Calculated properties

crystal; space group; functional; result; expt.
Sr3Ga8; Immm; DFT-r2SCAN; "real part of the dielectric function at 633 nm 0.74; imaginary part of the dielectric function at 633 nm 23"; -
C15H19AgBrN3O; P-1; DFT-HSE06; computed bandgap energy 3.80 eV; -
InZrSe2; P-3m1; r²SCAN+rVV10; "plasma energy 3.87 eV; r.m.s. Fermi speed 6.18 ×10⁵ m/s; product of electrical resistivity ρ and carrier mean free path λ 21.2 ×10⁻¹⁶ Ω m²; plasma frequency along the direction where it is lowest 2.82 eV; largest principal value of ω_p 4.30 eV; ρ_0λ along the best axis 17.3 ×10⁻¹⁶ Ω m²"; -
2H-NbSe2; -; r²SCAN+rVV10; bulk elastic modulus 45 GPa; bulk modulus = 41 GPa